K2TlInO4 (P2/m), neutral In-on-Tl antisite, 32-atom cell, from the pure elements by GGA-PBEsol -> formation enthalpy -2.18 eV
Nb2Ir9Rh (#123), neutral Rh-site vacancy, 48-atom supercell, referenced to the pure elements by MACE-MPA-0 (machine-learned potential) -> formation enthalpy 1.41 eV
ordered Hg0.5Zn0.5Se (#156), neutral Se-site vacancy (site 6 of 8), 48-atom supercell, referenced to the pure elements by r²SCAN+D3(BJ) (remark: doubtful: it includes the strain energy of another functional's geometry) -> formation enthalpy 2.28 eV
Hf2ZrPd4Si4 (#12), neutral Hf-on-Pd antisite, 33-atom supercell, referenced to the pure elements by HSE (remark: doubtful: it includes the strain energy of another functional's geometry) -> formation enthalpy 2.49 eV
Ba2AgIn3Sn4 (#115), neutral In-site vacancy (4-fold site), 30-atom supercell, referenced to the pure elements by optB88-vdW (remark: doubtful: it includes the strain energy of another functional's geometry) -> formation enthalpy -0.22 eV
c-Zr3N4 (I-43d), neutral F interstitial, 28-atom cell, Zr-rich by PET-MAD-S 1.6 (machine-learned potential) -> formation enthalpy 0.13 eV
Ga6PSb5 (#25), neutral interstitial P, 24-atom supercell, referenced to the pure elements by mBEEF (remark: doubtful: it includes the strain energy of another functional's geometry) -> formation enthalpy 1.98 eV
ordered Sn0.25Ge0.375Si0.375 (#38), neutral interstitial H, 32-atom supercell, referenced to the pure elements by TM (remark: doubtful: it includes the strain energy of another functional's geometry) -> formation enthalpy 1.06 eV
CoAl3 (#2), neutral Al-site vacancy (site 5 of 7), 32-atom cell, Co-rich growth conditions by HSE (remark: doubtful: it includes the strain energy of another functional's geometry) -> formation enthalpy 1.17 eV
Ga2Al5PAs6 (#8), neutral Ga-on-Al antisite (site 5 of 5), 28-atom supercell, referenced to the pure elements by HSE -> formation enthalpy 0.34 eV
ZrNbRh6 (#194), neutral Zr-site vacancy, 48-atom supercell, referenced to the pure elements by r²SCAN -> formation enthalpy 5.30 eV
TlSe-type In0.5Ga0.5Se, neutral interstitial He, 32-atom supercell, referenced to the pure elements by TM (remark: doubtful: it includes the strain energy of another functional's geometry) -> formation enthalpy 0.67 eV